Calculated properties

SnGe$_{3}$Si$_{6}$ (space group Cm, #8), neutral point defect $\mathrm{V_{Si}}$ (site 6 of 6), 30-atom simulation cell | DFT (PBEsol) (remark: doubtful: the moment doesn't fit the electron count, so bands are partly filled on this k-mesh) | calculated energy gap between occupied and unoccupied states: 0.000 eV
monoclinic wolframite scandium niobate, point defect $\mathrm{K_{Sc}}$, on 1 of 8 sublattice sites | DFT (PBEsol) | calculated energy gap between occupied and unoccupied states: 0.368 eV
In$_{2}$BAs$_{3}$ (space group P3m1, #156) | MS1 | calculated energy gap between occupied and unoccupied states: 0.000 eV
BaYAgSSe$_{2}$ (space group Cmcm, #63), point defect $\mathrm{Sb_{Se}}$, on 1 of 12 sublattice sites | HSE06 hybrid DFT | calculated energy gap between occupied and unoccupied states: 0.000 eV
WMo$_{3}$S$_{6}$Te$_{2}$ (space group P$\bar{6}$m2, #187) | HSE06 hybrid DFT | calculated energy gap between occupied and unoccupied states: 0.056 eV
Zn$_{3}$Mo$_{2}$O$_{9}$ (space group P2$_{1}$/m, #11), point defect $\mathrm{Cd_{Mo}}$ (site 2 of 2), on 1 of 4 sublattice sites | PBE0-1/3 | calculated energy gap between occupied and unoccupied states: 3.155 eV | net μ$_{spin}$ per cell: 4 Bohr magnetons | largest local spin magnetic moment μ$_{spin}$: 0.867 Bohr magnetons
Ag$_{2}$HgSiSe$_{2}$Te$_{2}$ (space group C2, #5), point defect $\mathrm{Li_{Hg}}$, on 1 of 4 sublattice sites | rev-vdW-DF2 | calculated energy gap between occupied and unoccupied states: 0.000 eV
WMn$_{2}$Si (space group P4/mmm, #123), point defect $\mathrm{Ge_{Si}}$, on 1 of 8 sublattice sites | HSE12 | calculated energy gap between occupied and unoccupied states: 0.000 eV | largest local spin magnetic moment μ$_{spin}$: 0.000 Bohr magnetons
tetragonal perovskite potassium manganese fluoride (space group I4/mcm, #140), point defect $\mathrm{Ga_{Mn}}$, on 1 of 8 sublattice sites | HSE06 hybrid DFT | calculated energy gap between occupied and unoccupied states: 1.514 eV | net μ$_{spin}$ per cell: 4 Bohr magnetons | largest local spin magnetic moment μ$_{spin}$: 4.428 Bohr magnetons
In7P4Sb3 (space group P1), neutral P vacancy (site 4 of 4), 28-atom cell | HSE06 hybrid DFT | calculated energy gap between occupied and unoccupied states: 0.000 eV
orthorhombic CuGeO3 (space group Pmma), Co substituting for Ge, 1 in 6 | rVV10 (remark: not the ground state) | calculated energy gap between occupied and unoccupied states: 0.304 eV
Cd2SSe (space group I41/amd), neutral Cd vacancy, 32-atom cell | MS0 | calculated energy gap between occupied and unoccupied states: 0.000 eV
Cd$_{3}$Hg$_{2}$SeTe$_{4}$ (space group R3m, #160), point defect $\mathrm{As_{Te}}$ (next to 1 Cd and 3 Hg), on 1 of 16 sublattice sites | BEEF-vdW (remark: doubtful: the moment doesn't fit the electron count, so bands are partly filled on this k-mesh) | calculated energy gap between occupied and unoccupied states: 0.000 eV
K5P2Rb (space group P3m1) | PBEsol+D3(BJ) | calculated energy gap between occupied and unoccupied states: 0.171 eV
beta-hafnium molybdate (space group C2/c, #15), vanadium on the Mo site, on 1 of 8 sublattice sites | r2SCAN meta-GGA | calculated energy gap between occupied and unoccupied states: 0.777 eV
SnPt$_{2}$SSe$_{5}$ (space group P3m1, #156), neutral point defect $\mathrm{V_{S}}$, 36-atom simulation cell | HSE06+D3(BJ) | calculated energy gap between occupied and unoccupied states: 0.000 eV
Ge$_{7}$S$_{3}$Se$_{2}$Te$_{2}$ (space group P1, #1), point defect $\mathrm{I_{Te}}$ (site 2 of 2), on 1 of 4 sublattice sites | DFT (PBEsol) | calculated energy gap between occupied and unoccupied states: 0.000 eV
La5Ru3Al2 (space group I213), Ir substituting for Ru, 1 in 12 | DFT (PBEsol) | calculated energy gap between occupied and unoccupied states: 0.000 eV
In$_{2}$Ga$_{4}$As$_{5}$Sb (space group Pm, #6), neutral point defect $\mathrm{V_{In}}$ (next to 4 As), 24-atom simulation cell | GAM | calculated energy gap between occupied and unoccupied states: 0.000 eV
NiTeO4 (space group P21/c), S substituting for O (next to 2 Ni and 1 Te), 1 in 24 | DFT (PBEsol) | calculated energy gap between occupied and unoccupied states: 0.000 eV
titanium disulfide (space group I4$_{1}$/amd, #141), point defect $\mathrm{Sn_{Ti}}$, on 1 of 8 sublattice sites | DFT-LDA | calculated energy gap between occupied and unoccupied states: 0.000 eV
In$_{2}$Al$_{3}$As$_{3}$Sb$_{2}$ (space group Imm2, #44), neutral point defect $\mathrm{V_{As}}$ (site 1 of 3), 50-atom simulation cell | SOGGA11 | calculated energy gap between occupied and unoccupied states: 0.000 eV
cubic indium phosphide (space group F$\bar{4}$3m, #216), point defect $\mathrm{Co_{In}}$, on 1 of 16 sublattice sites | HSE06 hybrid DFT | calculated energy gap between occupied and unoccupied states: 0.000 eV | largest local spin magnetic moment μ$_{spin}$: 2.290 Bohr magnetons
ScNbPt$_{2}$Sn$_{2}$ (space group Pmn2$_{1}$, #31), neutral point defect $\mathrm{Sc_{i}}$, 24-atom simulation cell | HSE06 hybrid DFT (remark: doubtful: the moment doesn't fit the electron count, so bands are partly filled on this k-mesh) | calculated energy gap between occupied and unoccupied states: 0.000 eV | net μ$_{spin}$ per cell: 2 Bohr magnetons | largest local spin magnetic moment μ$_{spin}$: 1.146 Bohr magnetons
Ga$_{6}$As$_{5}$Sb (space group Pm, #6) | PBEsol+D3(BJ) | calculated energy gap between occupied and unoccupied states: 0.018 eV
hexagonal perovskite Ba$_{5}$Ta$_{4}$O$_{15}$, point defect $\mathrm{P_{O}}$ (site 1 of 3), on 1 of 15 sublattice sites | DFT-LDA | calculated energy gap between occupied and unoccupied states: 0.000 eV
Y$_{3}$MoO$_{6}$ (space group R$\bar{3}$, #148), point defect $\mathrm{Ti_{Y}}$, Ti doping level: 16.7% | HSE06 hybrid DFT | calculated energy gap between occupied and unoccupied states: 2.571 eV | net μ$_{spin}$ per cell: 7 Bohr magnetons | largest local spin magnetic moment μ$_{spin}$: 2.500 Bohr magnetons
chalcopyrite zinc tin arsenide, point defect $\mathrm{Rh_{Zn}}$, on 1 of 8 sublattice sites | HSE06 hybrid DFT | calculated energy gap between occupied and unoccupied states: 0.000 eV
alpha-arsenic telluride, point defect $\mathrm{Co_{Te}}$ (site 3 of 3), on 1 of 18 sublattice sites | HSE06 hybrid DFT | calculated energy gap between occupied and unoccupied states: 0.000 eV
Cd3ZnS3Te (space group P3m1), Au substituting for Zn, 1 in 4 | HSE06 hybrid DFT | calculated energy gap between occupied and unoccupied states: 0.000 eV
LiMgFeO$_{3}$ (space group C2, #5), neutral point defect $\mathrm{V_{Fe}}$, 36-atom simulation cell | vdW-DF-cx (remark: doubtful: the moment doesn't fit the electron count, so bands are partly filled on this k-mesh) | calculated energy gap between occupied and unoccupied states: 0.000 eV
zinc germanate (space group I4$_{1}$/amd, #141), point defect $\mathrm{Sn_{Ge}}$, on 1 of 4 sublattice sites | DD-PBE0 | calculated energy gap between occupied and unoccupied states: 3.398 eV